HfZr3S6 (C2/m), (010) surface, film thickness 21.3 Å | optB88-vdW | calculated band gap 0.00 eV